Calculated properties

We ran r2SCAN+rVV10//rev-vdW-DF2 on Si2H6* → 2 SiH3* on F-precovered Mo(321) (10.8 F/nm²) (cell cross-section 1.11 nm^2) (remark: the same calculation in rev-vdW-DF2 missed its lab check on clean surfaces' barriers; the layer rearranges into a higher form than its reference, and a lower one may exist; the barrier may be too low, as DFT didn't follow the whole path) and found that its E_TS − E(separately adsorbed products) is 1.22 eV and its transition-state energy relative to the gas-phase reactant is -0.79 eV.

We ran HSE06 hybrid DFT on a vacant Ga site paired with Be incorporated on the Ga sublattice in zinc-blende GaAs [#216] (M_tot = 0 μ_B at q = 0, M_tot = 1 μ_B at q = -1, metastable state at q = -1) (remark: the same atoms are lower as another defect; the spin is unsure; may be a broken-symmetry spin state) and found that its mass-weighted displacement ΔQ between charge states 0 and -1 is 4.57 amu^½ Å and its largest atomic displacement between the 0 and -1 charge states is 0.34 Å.

When an O atom (bonded to 2 In and 1 Ga at 1.85 to 2.09 Å) in a-InGaO (In:Ga = 3:1) (defect-free quenched configuration #7) is calculated with HSE06 on r2SCAN geometries (remark: such values missed their lab check; a learned potential made the glass), the ¹⁷O NMR quadrupolar coupling parameter C_Q is -3.93 MHz.

We ran PBEsol ΔSCF on r2SCAN+rVV10 geometries on a Si atom (bonded to 3 H and N) of intact adsorbed SiH3(NEt2) on Ir(111), with a quarter layer of O in fcc hollows (2×2) (coverage 0.98 per nm²) (remark: not checked against measurements; at best metastable, as a reacted form is lower) and found that its core-level Si 2p3/2 binding-energy shift (relative to Si bonded to 3 H and N in gaseous SiH3(NEt2), after adding the adsorbate-free surface's work function) is -0.14 eV.

We ran RPBE//rev-vdW-DF2 on the reaction C2H4* → 2 CH2* on Rh(100) (remark: not checked against measurements) and found that its ΔE of reaction with adsorbates at infinite separation is 0.47 eV.

When Y incorporated on the Hf sublattice paired with La incorporated on the Hf sublattice in ordered Hf0.5Zr0.5O2 [#7] (polar orthorhombic phase, Hf and Zr in alternate (001) planes, charge -1, spin 1/2, about C1 symmetry, nucleus: Hf with 7 O at 2.05 to 2.19 Å, 3.12 Å from the atom with the most spin) is calculated with HSE06 hybrid DFT (remark: this charge is never the stable one; the isotropic part lacks core polarization), the isotropic hyperfine coupling constant of ¹⁷⁷Hf is -7.77 MHz and the dipolar ¹⁷⁷Hf hyperfine coupling constant T (A∥ = a_iso + 2T) is -0.27 MHz.

When the band of the antisymmetric N-C stretch of CH3 bonded to N (3 modes per cell) at the reacting site after the step Ge-O-H* + Hf(NMe2)4 → Ge-O-Hf(NMe2)3* + HNMe2 (earlier: GeCl4 binds at O-H and loses Cl as HCl, then H2O replaces the grafted group's Cl with OH, releasing HCl (three times)) on α-cristobalite SiO2(101) with 4.9 single silanols per nm² (1.6 nm² cell) is calculated with r2SCAN+rVV10 (remark: the product may have lower forms), the mean bond length ⟨r⟩ of the stretching bonds is 1.453 Å and the Cartesian force constant of the bonded pair projected onto the bond axis is 20.0 eV/Å².

When the gas-phase dissociation Sc(tBu)Cl2⁻ → Sc(tBu)Cl + Cl⁻ is calculated with ωB97M-V//ωB97X-D3(BJ) (remark: not checked against measurements), the dissociation energy D_0 is 3.00 eV.

We ran ωB97M-V/SMD//B3LYP-D4 on Ti–O bond cleavage by HCl in the titanium silicate cluster model Ti(OSiH3)2(OH)-OSiH3 in aqueous solution (reactants plus 3 explicit H2O, preformed etchant complex conc. 1 M, incoming group attaches to the metal first) (remark: this method missed its lab check; includes the metal's uptake of water; the metal may hold too few waters; forms with a further bridge, which can be much lower, were left out) and found that its ΔE_el(separated reactants → reactant complex) is -102.5 kJ mol⁻¹, its electronic energy of the first transition state (Ti-Cl bond formation) relative to the separated reactants is -47.7 kJ mol⁻¹, its INT electronic energy vs. separated reactants (non-water ligand added to metal, target bond unbroken) is -77.9 kJ mol⁻¹, its ΔE(TS2, Ti–O cleavage) relative to separated reactants is -46.6 kJ mol⁻¹ and its electronic energy change from the isolated reactants to the product complex is -71.2 kJ mol⁻¹.

We ran HSE06 at r2SCAN's lattice on H in an interstitial position paired with La incorporated on the Zr sublattice in zircon-type ZrSiO4 (charge 0, C1 symmetry, local vibrational mode: the 3rd highest of 4, mostly of atoms other than the defect's H, in a phonon gap) (remark: its lab check passed, but had no case like this) and found that its harmonic wavenumber for a supercell of 96 lattice sites with single-k-point sampling is 784 cm-1.

When the gas-phase ion-pair formation e⁻ + GeH(NMe2) → GeH⁻ + NMe2⁺ (rearranged) + e⁻ is calculated with CCSD(T)//ωB97X-D3(BJ) (remark: not checked against measurements), the thermochemical onset at 0 K is 7.98 eV.

When Pt in an interstitial position in corundum-type Ga2O3 (using elemental reference phases for the atomic chemical potentials) is calculated with HSE06 hybrid DFT (remark: a lower state may be missing; the guest may have taken a host atom's site; a hybrid suits this metal reservoir poorly; not checked against measurements), the formation energy (E_F = E_g/2) is 4.92 eV, the equilibrium charge state for a mid-gap Fermi level is 4 e and the formation energy E_f of the defect with charge +4 for a Fermi level at the top of the valence band is -4.36 eV.

When the reaction Si2H6* → SiH3SiH2* + H* on Ru(10-15) precovered with 8.9 O per nm² (1.35 nm² cell) is calculated with harmonic transition-state theory on rev-vdW-DF2 (remark: this method missed its lab check on clean surfaces' barriers; the layer rearranges into a higher form than its reference, and a lower one may exist; an adsorbate has partly split; an adsorbed state may be short-lived; the search may have missed a lower arrangement of the layer; the barrier may be too low, as DFT didn't follow the whole path), the common logarithm of the rate constant of the back reaction in s⁻¹ per site, at 300 °C and unit coverages is 3.1.

We ran r2SCAN meta-GGA on chlorine incorporated in place of oxygen in an amorphous oxide of In, Ga and Zn in the atomic ratio 2:1:2 (O site, originally CN = 4 with r(Zn–O) = 2.03, 2.08 Å and r(In–O) = 2.11, 2.25 Å) (remark: a learned potential made the glass; not checked against measurements; one site in one model; a lower form exists; includes a lasting rearrangement of the glass) and found that its Fermi level, counted upwards from the conduction band minimum, at which the ion takes two electrons and parts into a neutral O vacancy and a distant ion (charge +1) is 0.96 eV.

When substitutional Ti on the Co site at the coincidence-site interface of Si-terminated CoSi2(111) and Si-terminated 3C-SiC(111) (1 solute per 1.10 nm², 9:13 surface unit cell match, twist angle 13.9°, SiC strain 1.5% and 1.5%) is calculated with DFT (PBEsol) (remark: the same calculation in r2SCAN missed its lab check; an idealized interface, with no sites tried inside the SiC; may depend strongly on the coverage; includes a transfer of charge that parted faces wouldn't have), the Δ(2γ_int) per solute atom in the Rice-Wang model, solute on the SiC fracture surface (negative = embrittling) is 0.89 eV.

When a rearranged form of hydroxylated tetragonal SrTiO3(001), SrO-ended, with OH that bridge two Sr and lattice OH, after adsorbing 6.6 HF per nm² (1.21 nm² cell) is calculated with RPBE//r2SCAN+rVV10 (remark: a rebuilt layer, which a real surface needn't reach), the modification-induced vacuum level shift, measured against the potential deep inside the slab is 1.32 eV.

We ran HSE06 on r2SCAN geometries on an In atom (bonded to 6 O; 2.51 Å from the defect) at an O vacancy (charge 0; the missing O was bonded to 3 In; nearest metals In at 1.8 Å, In at 2.0 Å, In at 2.5 Å, Zn at 3.4 Å and Ga at 3.5 Å) in In-Ga-Zn oxide (amorphous, 2:3:1 metal atomic ratio) (remark: such values missed their lab check, which had only other elements; a learned potential made the glass) and found that its quadrupole coupling constant C_Q of ¹¹⁵In is 222 MHz.

When O incorporated on the N sublattice paired with Ga incorporated on the Al sublattice in wurtzite AlN [#186] (charge 0, spin 1/2, about Cs symmetry, nucleus: N with 3 Al at 1.86 to 1.88 Å and 1 Ga at 1.97 Å, 1.97 Å from the atom with the most spin) is calculated with PBEsol on HSE06 geometries (remark: this charge is never the stable one), the ¹⁴N Fermi contact hyperfine constant is 38.5 MHz, the nitrogen-14 anisotropic hyperfine parameter (A∥ − a)/2 is 4.01 MHz, the quadrupolar coupling constant C_Q for nitrogen-14 is 1.04 MHz and the net unpaired spin inside the atomic Voronoi polyhedron is 0.093 electrons.

When gaseous Mo(CO)5(py) (name: pentacarbonyl(pyridine)molybdenum) is calculated with binary-encounter-Bethe (BEB) theory on Hartree-Fock orbitals with an ωB97M-V threshold (remark: not checked against measurements; its ionization threshold is unsure), the total electron ionization cross section at 50 eV is 26.7 Å², the total electron ionization cross section at 70 eV is 29.3 Å², the total electron ionization cross section at 100 eV is 29.4 Å², the total electron ionization cross section at 200 eV is 24.5 Å², the total electron ionization cross section at 500 eV is 15.0 Å² and the total electron ionization cross section at 1000 eV is 9.22 Å².

When a Zn atom (neighbours O at 1.95, 1.96, 2.05 and 2.18 Å; H at 1.83 Å; nearest metal Zn at 2.76 Å; 1.83 Å from the defect) at an O vacancy with one H 4.6 Å away (charge -1; as H on metal; the missing O was bonded to 3 In and 1 Zn; the metals nearest to the vacant site are In at 1.7 Å, In at 2.3 Å, In at 2.5 Å, In at 2.5 Å and Zn at 3.5 Å) in a-InZnO (In:Zn = 1:1) is calculated with HSE06 on r2SCAN geometries (remark: such values missed their lab check; a learned potential made the glass; it may ionize in a larger cell; metals trap two of the electrons, and in HSE06 such forms are almost never as stable as charge +1), the QCC C_Q for Zn-67 is -11.5 MHz and the asymmetry parameter η of the electric field gradient tensor is 0.80.

When an extra Bi atom in amorphous ZrB2 (relaxed from the largest voids, mean over sites) is calculated with PBEsol on r2SCAN geometries (remark: not checked against measurements; a learned potential made the glass), the solution energy relative to bulk Bi is 2.80 eV.

We ran harmonic transition-state theory on RPBE//rev-vdW-DF2 on the Si2H6* + Br* → SiH3SiH2* + HBr* step on the (110) facet of tetragonal-phase MoSi2 with Mo/Si termination (remark: an adsorbate has partly split) and found that its log10 of the forward rate coefficient in s⁻¹ per surface site at 200 °C, for unit coverages of the reactants is 1.1, its log10 of the forward rate coefficient in s⁻¹ per surface site at 300 °C, for unit coverages of the reactants is 3.1, its log10 of the forward rate coefficient in s⁻¹ per surface site at 400 °C, for unit coverages of the reactants is 4.6 and its common logarithm of the rate constant of the back reaction in s⁻¹ per site, at 300 °C and unit coverages is 11.3.

We ran r2SCAN-D4//ωB97X-D3(BJ) on gaseous Co(vtms)(CO)2(NO) (name: dicarbonyl(nitrosyl)(vinyltrimethylsilane)cobalt) (remark: not checked against measurements) and found that its vertical ionization potential is 7.97 eV, its adiabatic ionization energy is 7.76 eV, its adiabatic electron affinity (AEA) is 1.24 eV and its vertical detachment energy (VDE) of the anion is 2.00 eV.

We ran r2SCAN meta-GGA on an O atom (bonded to 2 In and 2 Zn; 2.12 Å from the defect) at an O vacancy holding one H (charge -1; as H on metal; the missing O was bonded to 3 In and 1 Zn; nearest metals In at 1.6 Å, In at 2.0 Å, Zn at 2.3 Å, In at 2.7 Å and In at 3.6 Å) in a-InZnO (In:Zn = 1:3) (remark: such values missed their lab check; a learned potential made the glass; it may ionize in a larger cell; metals trap two of the electrons, and in HSE06 such forms are almost never as stable as charge +1; the sign means little, as η is near 1) and found that its ¹⁷O NMR quadrupolar coupling parameter C_Q is -2.36 MHz and its asymmetry parameter η of the electric field gradient tensor is 0.97.

When H in an interstitial position paired with Si incorporated on the Hf sublattice in ferroelectric orthorhombic HfO2 (charge 0, spin 1/2, about C1 symmetry, nucleus: O with 1 Si at 1.64 Å and 2 Hf at 2.12 to 2.23 Å, 1.64 Å from the atom with the most spin) is calculated with PBEsol on HSE06 geometries (remark: this charge is never the stable one; the electron may be partly the host's own), the isotropic ¹⁷O hyperfine constant A_iso is -24.6 MHz, the anisotropic part b of the ¹⁷O hyperfine interaction (A∥ = a_iso + 2b) is -5.39 MHz, the ¹⁷O nuclear quadrupole coupling e²Qq/h is 3.06 MHz and the net unpaired spin inside the atomic Voronoi polyhedron is 0.032 electrons.

When the reaction Ni(tmeda)Cl* → NiCl* + tmeda* on Al-terminated NiAl(100) (tmeda: tetramethylethylenediamine) is calculated with RPBE//rev-vdW-DF2 (remark: no saddle was found on the path), the energy barrier of the proposed pathway from the adsorbed reactant is 0.46 eV.

We ran r2SCAN+rVV10 on initially bare 4H-SiC(11-20), after adsorbing 0.9 S per nm² (1.07 nm² cell) and found that its mean Bader charge before modification of surface C bonded to 1 S of the added atoms is -2.78 e, its mean QTAIM (Bader) atomic charge of surface C in the modified surface, 1 added S attached is -2.17 e, its ⟨d(C–Si)⟩ of the intact back bonds before modification for surface C bonded to 1 of the added S atoms is 1.799 Å and its mean d(C–Si) of intact back bonds, post-modification, surface C with 1 added S is 1.906 Å.

When oxygen vacancy (V_O) close to the interface between amorphous La2O3 and amorphous SiO2 (3.3 Å deep in the a-SiO2 layer measured from interface 1, bonded to 2 Si) is calculated with r2SCAN meta-GGA (remark: one site in one model; shallow levels aren't counted), the stable charge state at the a-La2O3 VBM is 0.00 e and the most stable charge state when E_F lies at the CBM of a-La2O3 is -2 e.

We ran HSE06 hybrid DFT on interstitial H in amorphous In-Ti oxide (In:Ti = 5:1) (mean over sites, Fermi level at the conduction band minimum, against ½H2) (remark: a learned potential made the glass; not checked against measurements; single trapped electrons weren't searched, and may be lower in hybrids) and found that its energy required to form the defect in charge state +1 is -0.72 eV and its formation energy of the defect with charge -1 (non-hydride configurations excluded at charge -1) is 1.10 eV.

When Mn incorporated on the C sublattice in orthorhombic Mo2C [#60] is calculated with RPBE on r2SCAN geometries (remark: not checked against measurements), the dissolution energy of Mn with bulk Mn and diamond as reference states is 4.29 eV.

When Cl on O's site in amorphous Ga-Zn oxide (Ga:Zn = 1:1) (at an O site originally bonded to Ga at 1.85 Å, Ga at 1.89 Å, Zn at 1.97 Å) is calculated with r2SCAN meta-GGA (remark: a learned potential made the glass; not checked against measurements; one site in one model), the ΔE_rxn of O vacancy filling (½Cl2 reference, charge 0 → +1, E_F = E_C, negative when favored) is -2.16 eV and the ΔE_rxn of O vacancy filling (½Cl2 reference, charge +2 → +1, E_F = E_C, negative when favored) is -2.04 eV.

When an ordered monolayer of the alkyne C8H6 (R-C≡CH → RCC* + ½ H2, R = phenyl) on clean Cu(100) single-crystal surface (3.94 × 10¹⁴ molecules/cm², 2 per cell) is calculated with optB88-vdW on rev-vdW-DF2 geometries (remark: not checked against measurements), the reaction energy per molecule relative to the uncoated surface and gas-phase molecules (negative = favorable) is -1.46 eV.